Calculated properties

- adsorbate-free Ru(0001), intact adsorbed tBuNH2, coverage 0.99 per nm²: r²SCAN on r²SCAN+rVV10 geometries work function Φ of the adsorbate/substrate system 3.72 eV